According to rev-vdW-DF2, gaseous Zr(C4H9Se)2(C5H5)2 (C4H9Se has SMILES CC(C)(C)[Se-]) (from the crystal with space group P41212, 4 formula units per primitive cell) has a total dipole moment μ_tot of 1.76 D, a smallest harmonic vibrational wavenumber ν̃_min of 24 cm^-1, a ⟨Zr–Se⟩ of 2.644 angstrom and a ⟨Zr–C⟩ of 2.531 angstrom.
According to PBE0-D3(BJ), gaseous BCl3(thf) (thf: tetrahydrofuran) has a molecular dipole of 7.15 D, an E(HOMO) of -7.88 eV, a calculated HOMO/LUMO gap, ΔE_H-L of 7.33 eV, a zero-point energy (ZPE) of 336.8 kJ/mol, a standard molar entropy at 298 K of 414 J/(mol K) and a strongest infrared absorption peak, harmonic wavenumber of 780 cm^-1.
According to scalar-relativistic r²SCAN, an isolated pair of neutral Be and V atoms (lowest electronic state found, positive if the V end is positive) has a dipole at 0.7 Å internuclear separation of 3.06 D, a dipole at 0.8 Å internuclear separation of 3.43 D, a dipole at 0.9 Å internuclear separation of 3.68 D, a dipole at 1 Å internuclear separation of 3.81 D, a dipole at 1.1 Å internuclear separation of 3.82 D and a dipole at 1.2 Å internuclear separation of 3.68 D.
At the PBE0-D3(BJ) level, gaseous TeH(NCO) shows a molecular dipole of 2.76 D, an E(HOMO) of -6.63 eV, a calculated HOMO/LUMO gap, ΔE_H-L of 4.38 eV, a zero-point energy (ZPE) of 51.3 kJ/mol, a standard molar entropy at 298 K of 314 J/(mol K) and a strongest infrared absorption peak, harmonic wavenumber of 2345 cm^-1.
At the scalar-relativistic r²SCAN level, an isolated pair of neutral Se and Cs atoms (lowest electronic state found, positive if the Cs end is positive) shows a dipole at 0.7 Å internuclear separation of -0.09 D, a dipole at 0.8 Å internuclear separation of 0.48 D, a dipole at 0.9 Å internuclear separation of 1.18 D, a dipole at 1 Å internuclear separation of 1.55 D, a dipole at 1.1 Å internuclear separation of 1.58 D and a dipole at 1.2 Å internuclear separation of 1.52 D.
At the PBE0-D3(BJ) level, gaseous W(CO)5 shows a molecular dipole of 2.82 D, an E(HOMO) of -6.98 eV, a calculated HOMO/LUMO gap, ΔE_H-L of 3.47 eV, a zero-point energy (ZPE) of 109.6 kJ/mol, a standard molar entropy at 298 K of 443 J/(mol K) and a strongest infrared absorption peak, harmonic wavenumber of 2072 cm^-1.
At the rev-vdW-DF2 level, gaseous Zr(C11H19NSi)Cl2 (C11H19NSi has SMILES CC(C)(C)[N-][Si](C)(C)c1ccc[cH-]1) (from the crystal with space group P-1, 2 formula units per primitive cell, hypothetical packing copied from the Ti analogue, an ordered model of a disordered crystal) shows a total dipole moment μ_tot of 3.50 D, a ⟨Zr–Cl⟩ of 2.397 angstrom, a ⟨Zr–N⟩ of 2.065 angstrom and a ⟨Zr–C⟩ of 2.503 angstrom.
At the ωB97M-V without VV10//ωB97X-D3(BJ) level, gaseous [CuH]2 (name: copper monohydride dimer) shows a μ_tot of 6.06 D.